## amorphous Al2O3 bearing 7.2 OH groups per square nanometer, surface Al atom (bonded to 5 O, and to P of the adsorbate; 2.0 Å below the adsorbate-free surface's top heavy atom) beside intact adsorbed PH3, θ = 0.90 nm⁻²
PBEsol ΔSCF on r2SCAN+rVV10 geometries results
remark: its lab check passed, but had no case like this; one small patch, and a learned potential made the glass; the surface is metastable, as it has a lower form
Al 2p3/2 chemical shift referenced to the substrate's own Al 2p3/2 line: 0.63 eV